| crystal | symmetry | case | functional | remark | formation energy [eV] |
|---|---|---|---|---|---|
| tetragonal ScAsTe | P4/nmm, tetragonal | neutral interstitial Sc, 24-atom host supercell, chemical potentials taken from the elemental phases | vdW-DF3-opt1 | doubtful: it includes the strain energy of another functional's geometry | -0.04 |
| In2NP | Cm | neutral In vacancy (site 3 of 6), 36-atom cell, from the pure elements | DFT-PBEsol | - | 4.20 |